Compound; Case; Method; Remark; Result
reaction Mo((CH3)3CN)2Cl2* → Mo((CH3)3CN)Cl2* + (CH3)3CN* on Mo(110); -; harmonic transition-state theory on optB88-vdW//rev-vdW-DF2; "the same calculation in rev-vdW-DF2 missed its lab check on barriers; a bond is so stretched that an adsorbate may be little more than its pieces; the barrier may be far too high, as the path may not begin at the reactant's lowest pose; it probably has a faster way to split; further bonds break past the saddle"; log₁₀(k_−1/s⁻¹), reverse step, per site with θ = 1 for each reacting adsorbate, T = 300 °C 3.3
SiCl3OCH(CH3)2(a) → SiCl2OCH(CH3)2(a) + Cl(a) step on the C49-TiSi2(021) slab terminated by Si (bulk cell with a < c < b); -; optB88-vdW//rev-vdW-DF2; "the same calculation in rev-vdW-DF2 missed its lab check; the saddle is mainly another motion than the bond's breaking"; "ETS − EIS, with the adsorbed reactant as initial state 0.66 eV; transition-state energy relative to the gas-phase reactant -0.04 eV"
wurtzite Al0.75Sc0.25N with 8.33% Y on the cation sublattice; stress-free, one quasi-random Al32Sc12Y4N48 cell, single domain; r²SCAN+rVV10; not checked against measurements; "piezoelectric coefficient e33 2.38 C/m2; piezoelectric coefficient e31 -0.74 C/m2; piezoelectric coefficient e15 -0.31 C/m2; effective piezoelectric stress coefficient e31,f of a clamped film -2.11 C/m2"
lone Fe atom on a substrate-free pristine hexagonal bilayer SiO2 membrane; where it lands; r²SCAN+rVV10; this method missed its lab check; magnitude of z relative to the sheet midplane 4.46 Å
Si-segregated Mo(110)/wz-AlN(000-1) coincidence interface, N-terminated; one solute atom per 0.84 nm², matched at 6:5 surface cells, rotated by 19.5°, AlN strained by 1.4% and -0.6%; DFT (PBEsol); "not checked against measurements; an idealized interface, with no sites tried inside the AlN"; min E_seg vs. substitutional solute in bulk Mo (E_seg < 0: segregation favored) -0.37 eV
SnO2:Cl (P42/mnm, 2.08% of the O sublattice, [Cl] = 1.1×10²¹ cm⁻³); periodic array of neutral dopants, at the undoped r2SCAN lattice, site symmetry mm2, no spin-orbit coupling; LAK on r²SCAN geometries; "the same calculation in HSE06 missed its lab check; another form is close in energy, and other methods may prefer it"; "shift of the absorption onset to higher energy on filling the rigid bands of the undoped host with as many electrons 1.445 eV; optical effective mass of the undoped host in the rigid-band approximation at the same electron concentration 0.408 m_0; bare plasma frequency ωp of the pristine host under rigid-band n-type doping to the same carrier density 1.97 eV"
Sr-site-substituted SrTiO3 in the perovskite structure (4 Ca per 8 f.u.); one quasi-random cell, (110) film clamped to the lattice of SrRuO3, space group P1; r²SCAN+rVV10; "not checked against measurements; functionals give different space groups; for one orientation of the dopants"; "average length of the bonds to strontium 2.692 Å; minimum bond length around Sr 2.475 Å; ECoN(Sr) 10.3; maximum displacement d_max of Sr from its ideal site 0.18 Å; average length of the bonds to calcium 2.526 Å; minimum bond length around Ca 2.380 Å"
non-crystalline In–Ga–Zn oxide with [In]:[Ga]:[Zn] = 4:1:1; O atom (bonded to 4 In at 2.05 to 2.25 Å), defect-free, quenched sample 4; r²SCAN with semicore states; "such values missed their lab check; a learned potential made the glass"; C_Q(¹⁷O) -2.05 MHz